Computed values

We ran r2SCAN on LaGa2Al [Cmcm, orthorhombic] and found that its interband ε2 (0.5 eV) is 41, its interband ε2 (0.75 eV) is 38, its interband ε2 (1 eV) is 37, its interband ε2 (1.25 eV) is 41, its interband ε2 (1.5 eV) is 42 and its interband ε2 (2 eV) is 28.